crystal	system	theory	result
antipolar orthorhombic (Pbca) HfO2 with Y on 12.5% of the cation sites and W on 6.25% of the cation sites	stress-free, one quasi-random Hf26Y4W2O64 cell	r2SCAN+rVV10	Y effective coordination number 6.8; mean interatomic distance from Y to its bonded neighbors 2.262 Å; Hf effective coordination number 6.7; mean interatomic distance from Hf to its bonded neighbors 2.132 Å; W effective coordination number 6.2; mean interatomic distance from W to its bonded neighbors 1.964 Å
Y/F co-substituted polar orthorhombic Hf₀.₅Zr₀.₅O₂, Y at 3.12% of the cation sublattice and F at 1.56% of the anion sublattice	zero stress, one Zr₁₆Hf₁₅YO₆₃F special quasirandom structure (SQS)	r2SCAN+rVV10	Y effective coordination number 6.9; mean interatomic distance from Y to its bonded neighbors 2.246 Å; Hf effective coordination number 6.8; mean interatomic distance from Hf to its bonded neighbors 2.133 Å; Zr effective coordination number 6.7; mean interatomic distance from Zr to its bonded neighbors 2.146 Å
cation-anion co-doped m-Hf₀.₅Zr₀.₅O₂ (P21/c), Y on 12.5% of cation sites, F on 6.25% of anion sites	zero stress, one Hf₁₄Zr₁₄Y₄O₆₀F₄ special quasirandom structure (SQS)	r2SCAN+rVV10	Y effective coordination number 6.8; mean interatomic distance from Y to its bonded neighbors 2.251 Å; Hf effective coordination number 6.7; mean interatomic distance from Hf to its bonded neighbors 2.130 Å; Zr effective coordination number 6.7; mean interatomic distance from Zr to its bonded neighbors 2.140 Å